Simulation summary

orthorhombic MgZrN2 [No. 62] / DFT-HSE06 / computed band gap 2.45 eV
monoclinic Y3Sc7 (010) surface [No. 12], 7.0 Å thick layer / DFT (LDA) / computed band gap 0.00 eV